Simulation summary

Task: estimate the PBEsol on HSE06 geometries result for a C dopant on an O site paired with a F dopant on an O site (C_{O}–F_{O}) in baddeleyite-type hafnium oxide (charge +2, spin 1/2, on the O site with 3 Hf at a mean 2.08 Å and the O site with 3 Hf at a mean 2.08 Å, about C1 symmetry, nucleus: Hf with 5 O at 2.09 to 2.16 Å, 1 C at 2.20 Å and 1 F at 2.25 Å, 2.2 Å from the atom with the most spin) (remark: the isotropic part lacks core polarization).
Answer: isotropic ¹⁷⁷Hf hyperfine coupling a 7.47 MHz and axial ¹⁷⁷Hf hyperfine coupling b (A∥ = a + 2b) 4.56 MHz